| crystal | space group | functional | remark | result |
|---|---|---|---|---|
| YAu2Mg2 | I4/mmm | DFT-PBEsol | without LO-TO splitting | top optical phonon 334 cm-1 |
| MnVSe4 | P2/m | DFT-HSE06 | - | computed band gap 0.00 eV |